First-principles data

Task: estimate the PET-OMat-S (machine-learned potential) result for GeNiPt₃Si₃ (Pm) (at 2.5 GPa).
Answer: volume 14.7 Å³/atom

Task: estimate the DFT-PBEsol result for CdSe₂Zn (P6₃mc).
Answer: lowest optical phonon at the zone centre (negative if imaginary) 29.75 cm⁻¹

Q: What does DFT-PBEsol give for YCuOS (Pmm2) (at 10 GPa)?
A: The lattice constant a is 3.714 Å, the lattice constant b is 4.193 Å, the lattice constant c is 3.909 Å, the density is 5.470 g/cm³, the mean distance to the nearest neighbour is 2.112 Å and the longest distance from Cu to its first shell of neighbours is 2.277 Å.

Q: What does DFT-PBE give for L11 CuNi (at 1.5 GPa) (remark: doubtful)?
A: The net moment is 0.07 μB/atom.